First-principles data

Calculations on 1:2 ordered perovskite barium zinc tantalate with DFT (r2SCAN) yield a highest polar LO phonon frequency of 812 1/cm.
With HSE06 + SOC, we obtain for n-type carriers in Hf2Y2O5S2 (I4/mmm) a peak thermoelectric power factor per relaxation time at 300 K of 5.0 ×10¹⁰ W/(m K² s), a peak thermoelectric power factor per relaxation time at 600 K of 12 ×10¹⁰ W/(m K² s) and a peak thermoelectric power factor per relaxation time at 900 K of 22 ×10¹⁰ W/(m K² s).
In the lab, HgAg2GeS4 (orthorhombic) shows a density of 5.629 g/cm³ (X-ray density). With DFT (r2SCAN), we obtain for HgAg2GeS4 (Pc) an energy above the convex hull of 0.0 meV per atom, a cohesion energy of 3.04 eV/atom, a D_calc of 5.53 g cm⁻³ and a SOC-corrected formation energy of -0.301 eV/atom.
With r²SCAN + SOC, we obtain for n-type carriers in cesium palladium hydride (Cs2PdH4) (P4_2/mnm) a thermoelectric power (TEP) at 900 K with doping of 1e+18 per cubic centimetre of -721 μV K⁻¹, a thermoelectric power (TEP) at 900 K with doping of 1e+19 per cubic centimetre of -523 μV K⁻¹, a thermoelectric power (TEP) at 900 K with doping of 1e+20 per cubic centimetre of -327 μV K⁻¹ and a thermoelectric power (TEP) at 900 K with doping of 1e+21 per cubic centimetre of -146 μV K⁻¹.